DD-PBE0 on HSE06 geometries run on sinoite (Si₂N₂O), substitutional Ge impurity at the Si site, charge -1, spin 1/2, about C1 symmetry, nucleus: Si with 1 O at 1.63 Å and 3 N at 1.69 to 1.74 Å, 3.1 Å from the atom with the most spin (remark: this charge is never the stable one; the isotropic part lacks core polarization) finished: isotropic hyperfine constant a(²⁹Si) = -8.82 MHz, ²⁹Si anisotropic HFCC A_aniso (A∥ = A_iso + 2A_aniso) = -1.10 MHz
r2SCAN on HSE06 geometries run on 4H-SiC (space group P63mc), Fe on Si's site, 4H polytype, charge -2, spin 2, on the hexagonal site of Si, about Cs symmetry, nucleus: Si with 4 C at 1.82 to 1.91 Å, 3.07 Å from the atom with the most spin, mean of 2 alike, the higher in isotropic coupling's size of 2 such (remark: sensitive to the k-mesh; the isotropic part lacks core polarization) finished: isotropic hyperfine constant a(²⁹Si) = -5.15 MHz, ²⁹Si anisotropic HFCC A_aniso (A∥ = A_iso + 2A_aniso) = -0.59 MHz
DD-PBE0 on HSE06 geometries run on α-quartz SiO₂ (space group P3₂21), complex of a substitutional N impurity at the O site and a substitutional C impurity at the O site, charge 0, spin 1/2, about C1 symmetry, nucleus: Si with 3 O at 1.61 to 1.63 Å and 1 N at 1.76 Å, 2.94 Å from the atom with the most spin (remark: the isotropic part lacks core polarization) finished: isotropic hyperfine constant a(²⁹Si) = -7.31 MHz, ²⁹Si anisotropic HFCC A_aniso (A∥ = A_iso + 2A_aniso) = -2.24 MHz
r2SCAN on HSE06 geometries run on diamond cubic Si, complex of interstitial O and interstitial N, charge 0, spin 1/2, about Cs symmetry, nucleus: Si with 4 Si at 2.36 to 2.43 Å, 5.63 Å from the atom with the most spin (remark: this charge is never the stable one; the isotropic part lacks core polarization) finished: isotropic hyperfine constant a(²⁹Si) = -89.4 MHz, ²⁹Si anisotropic HFCC A_aniso (A∥ = A_iso + 2A_aniso) = -5.81 MHz
DD-PBE0 on HSE06 geometries run on beta-Si₃N₄, interstitial Fe, charge 0, spin 1, about S6 symmetry, nucleus: Si with 4 N at 1.73 to 1.74 Å, 3.46 Å from the atom with the most spin, mean of 6 alike (remark: the isotropic part lacks core polarization) finished: isotropic hyperfine constant a(²⁹Si) = 3.81 MHz, ²⁹Si anisotropic HFCC A_aniso (A∥ = A_iso + 2A_aniso) = -0.47 MHz
r2SCAN on HSE06 geometries run on zincblende Si₀.₅Ge₀.₅, interstitial H, an ordered alloy, charge 0, spin 1/2, about C3v symmetry, nucleus: Si with 4 Ge at 2.40 to 2.41 Å and 1 H at 2.54 Å, 5.92 Å from the atom with the most spin, mean of 3 alike (remark: this charge is never the stable one; probably depends on the cell's size; sensitive to the k-mesh; the isotropic part lacks core polarization) finished: isotropic hyperfine constant a(²⁹Si) = -3.18 MHz, ²⁹Si anisotropic HFCC A_aniso (A∥ = A_iso + 2A_aniso) = -2.33 MHz